Simulation summary

r2SCAN+rVV10//rev-vdW-DF2 run on reaction Ru(Me-amd)2(CO)2* → Ru(Me-amd)2(CO)* + CO* on Ru(0001) precovered with 10.1 H per nm², 1.59 nm² cell, Me-amd: N,N'-dimethylacetamidinate (remark: the same calculation in rev-vdW-DF2 missed its lab check on clean surfaces' barriers; the search may have missed a lower arrangement of the layer; any barrier to entering the layer is left out) finished: transition-state energy referenced to the vapor-phase reactant = -3.27 eV
optB88-vdW//rev-vdW-DF2 run on reaction MoCp(CO)2(NO)* → Mo(CO)2(NO)* + (Cp)* on Mo(321) precovered with 1.8 (Cp) per nm², 1.67 nm² surface supercell (remark: the same calculation in rev-vdW-DF2 missed its lab check on clean surfaces' barriers; the barrier may be far too high, as the path may not begin at the reactant's lowest pose) finished: transition-state energy referenced to the vapor-phase reactant = -3.70 eV